Computed values

When GaNiHf (P-62m, #189) is calculated with a learned potential, on slabs that it relaxed and DFT didn't, the mean surface energy of the equilibrium shape, from slabs that a learned potential relaxed and DFT didn't is 2.25 J/m², the share of the equilibrium shape on its main form of face, from slabs that a learned potential relaxed and DFT didn't is 51 %, the flatness of the equilibrium shape, from slabs that a learned potential relaxed and DFT didn't is 1.082, the elongation of the equilibrium shape, from slabs that a learned potential relaxed and DFT didn't is 1 and the sphericity of the equilibrium shape, from slabs that a learned potential relaxed and DFT didn't is 0.97.